| Formula | Space group | System | Theory | Result |
|---|---|---|---|---|
| Hf3TiSe8 | P1 | - | PBEsol | bulk elastic modulus 53 GPa |
| cesium tin hydride CsSnH | Ama2 | - | AM05 | E_f -0.18 eV atom⁻¹ |
| Mg-Nb-Pt compound MgNbPt2 | P4/mmm | - | LAK | average volume per atom 16.3 Å3/atom |
| zinc mercury telluride ZnHgTe2 | P3m1 | (11-20) biaxial strain, ε = +1.5% | r2SCAN | out-of-plane strain ε_⊥ for the (11-20) orientation -1.262 % |